First-principles data

crystal & space group & case & functional & remark & result \\
\hline
Mg$_{2}$CdZnO$_{4}$ & Pmm2 & - & MACE-MPA-0 (machine-learned potential) & - & frequency of the highest optical mode at Γ in the computed cell 526.6 1/cm \\
MgSiO$_{3}$ & C2/m & - & rigid-ion Morse (force field) & - & frequency of the highest optical mode at Γ in the computed cell 983.3 1/cm \\
ScVNi$_{3}$N$_{5}$ & Amm2 & - & MACE-MPA-0 (machine-learned potential) & - & frequency of the highest optical mode at Γ in the computed cell 718.6 1/cm; mixing enthalpy with respect to P4/mmm ScV$_{4}$N$_{5}$ and P4/mmm ScNi$_{4}$N$_{5}$ -76.17 meV per atom \\
Al$_{2}$Ga$_{2}$P$_{3}$As & Cm & - & r2SCAN & - & frequency of the highest optical mode at Γ in the computed cell 438.7 1/cm; mixing enthalpy with respect to Cm Ga$_{4}$P$_{3}$As and Cm Al$_{4}$P$_{3}$As 6.647 meV per atom \\
Ag$_{2}$AlF$_{5}$ & P4/mmm & - & PBEsol & - & frequency of the highest optical mode at Γ in the computed cell 699.8 1/cm \\
Lu2TaNbO8 & I-4m2 & - & MACE-MPA-0 (machine-learned potential) & - & frequency of the highest optical mode at Γ in the computed cell 889.0 1/cm; mixing enthalpy with respect to I41/amd LuNbO$_{4}$ and I41/amd LuTaO$_{4}$ -3.757 meV per atom \\
GaP & - & - & SCAN & - & frequency of the highest optical mode at Γ in the computed cell 373.4 1/cm \\
AlIn$_{2}$GaTe$_{4}$ & I222 & - & PET-MAD-S 1.6 (machine-learned potential) & - & frequency of the highest optical mode at Γ in the computed cell 209.2 1/cm \\
zinc blende BP & - & - & LDA & - & frequency of the highest optical mode at Γ in the computed cell 817.6 1/cm \\
cubic AlP & - & - & LDA & - & frequency of the highest optical mode at Γ in the computed cell 441.5 1/cm \\
W$_{3}$Se$_{4}$S$_{2}$ & - & 2D sheet & PET-OMat-S (machine-learned potential) & - & frequency of the highest optical mode at Γ in the computed cell 385.8 1/cm \\
PdPb$_{4}$ & Ccce & - & EAM (force field) & - & frequency of the highest optical mode at Γ in the computed cell 118.8 1/cm \\
MgSnSiO$_{5}$ & Amm2 & - & PBE & - & frequency of the highest optical mode at Γ in the computed cell 824.2 1/cm \\
YNiSb & F-43m & - & PET-OMat-S (machine-learned potential) & - & frequency of the highest optical mode at Γ in the computed cell 199.4 1/cm \\
ZrTiSeS3 & Amm2 & - & GFN1-xTB (tight binding) & doubtful: it relaxed to a cell whose proportions differ from the given one's by over 8% & frequency of the highest optical mode at Γ in the computed cell 355.8 1/cm; mixing enthalpy with respect to Cmmm ZrTiS$_{4}$ and Cmmm ZrTiSe$_{4}$ -30.70 meV per atom \\
ordered AlAs$_{0.5}$P$_{0.5}$ & P$\bar{4}$m2 & - & LAK & - & frequency of the highest optical mode at Γ in the computed cell 420.8 1/cm; mixing enthalpy with respect to F$\bar{4}$3m AlP and F$\bar{4}$3m AlAs 9.942 meV per atom \\
MoWO6 & P4mm & - & r2SCAN & - & frequency of the highest optical mode at Γ in the computed cell 1029 1/cm \\
A15 Nb3Ge & Pm-3n & - & PET-OMAD-S (machine-learned potential) & - & frequency of the highest optical mode at Γ in the computed cell 223.6 1/cm \\
Ta$_{4}$CrW$_{3}$N$_{8}$ & P3m1 & - & PET-OMat-S (machine-learned potential) & - & frequency of the highest optical mode at Γ in the computed cell 595.0 1/cm; mixing enthalpy with respect to P$\bar{6}$m2 TaWN$_{2}$ and P$\bar{6}$m2 TaCrN$_{2}$ -14.53 meV per atom \\
CdSnP$_{2}$ chalcopyrite & - & - & PBE & - & frequency of the highest optical mode at Γ in the computed cell 326.5 1/cm \\
BaScAlB$_{2}$O$_{7}$ & R3 & - & r2SCAN & - & frequency of the highest optical mode at Γ in the computed cell 1287 1/cm; mixing enthalpy with respect to R32 BaAl$_{2}$B$_{2}$O$_{7}$ and R32 BaSc$_{2}$B$_{2}$O$_{7}$ 3.917 meV per atom \\
Sc3InN4 & Pm-3m & - & r2SCAN & - & frequency of the highest optical mode at Γ in the computed cell 544.2 1/cm; mixing enthalpy with respect to Fm$\bar{3}$m ScN and Fm$\bar{3}$m InN 45.68 meV per atom \\
Ge$_{3}$Hf$_{2}$SiN$_{8}$ & C2 & - & PET-MAD-S 1.6+D3(BJ) (machine-learned potential) & - & frequency of the highest optical mode at Γ in the computed cell 874.5 1/cm \\
CaSiO3 & R-3c & - & PBE & - & frequency of the highest optical mode at Γ in the computed cell 1053 1/cm \\